Simulation summary

GeIn$_{2}$N$_{4}$Zn in No. 33 by DD-RSH-CAM with spin-orbit coupling => theoretical E$_{g}$ 1.8 eV
Be$_{2}$CGeN$_{4}$ in No. 82 by evGW0 => theoretical E$_{g}$ 5.4 eV
Lu$_{15}$O$_{48}$TcW$_{8}$ in No. 1 by DFT-HSE06 => theoretical E$_{g}$ 1.4 eV
RbTh2(AsO4)3 in C2/c by DFT-PBEsol => theoretical E$_{g}$ 4.1 eV
MgO$_{3}$Zr in No. 148 by G0W0 with spin-orbit coupling => theoretical E$_{g}$ 7.0 eV
Co$_{2}$NZn$_{2}$ in No. 123 by DFT-PBEsol => theoretical E$_{g}$ 0.0 eV
PbIn15O24 in R-3 by DFT-HSE06 => theoretical E$_{g}$ 0.9 eV
Y5Ge2Sb2 in Cmce by r2SCAN+rVV10 => theoretical E$_{g}$ 0.0 eV